Computed values

With r2SCAN+rVV10, we obtain for the reaction HfCl4 → HfCl3* + Cl* (opening one of the surface's Si-Si bonds) on Si₀.₅Ge₀.₅(100) with Si-OH and Ge-H on every dimer, zigzagging between the two sides of the row (slab cell with a surface area of 1.22 nm²) (remark: one random arrangement of the alloy) a length of the new Hf-Si bond in the product of 2.61 Å and a length of the new Cl-Si bond in the product of 2.13 Å. With r2SCAN+rVV10, we obtain for the reaction Si-H* + Hf(MeCp)2Me(OMe) → Si-Hf(MeCp)2Me* + MeOH (Hf(MeCp)2Me(OMe) = methoxo(methyl)bis(methylcyclopentadienyl)hafnium) on (110)-oriented silicon terminated with one hydrogen per topmost surface atom (slab cell with a surface area of 1.25 nm²) a length of the new Hf-Si bond in the product of 3.17 Å.